Simulation summary

Task: estimate the DFT (r2SCAN) result for YAu$_2$Ga$_2$ (space group I4/mmm).
Answer: Fermi-level DOS projected onto Y 4d orbitals (per eV per Y atom) 0.82, Fermi-level DOS projected onto Au 5d orbitals (per eV per Au atom) 0.12, Fermi-level DOS projected onto Ga 4s orbitals (per eV per Ga atom) 0.053 and Fermi-level DOS projected onto Ga 4p orbitals (per eV per Ga atom) 0.35

Task: estimate the r²SCAN+U result for NaPbCrF$_6$ (space group P$\bar{3}$1c).
Answer: hole effective density of states (Nv) at 300 K 1.3e+20 cm^-3, VB1–VB2 splitting in the spin channel of the VBM 0.06 eV and splitting between the highest spin-up and highest spin-down valence states 1.06 eV

Q: What does DFT (r2SCAN) give for Ba$_2$InGe$_2$ (space group P4/mbm)?
A: The imaginary part of the interband dielectric function at 3 eV is 9.0 and the imaginary part of the interband dielectric function at 5 eV is 8.0.

Q: What does DFT (r2SCAN) give for ZrTiCu$_2$ (space group P4/mmm)?
A: The DOS(E$_F$) is 0.52 per eV per atom.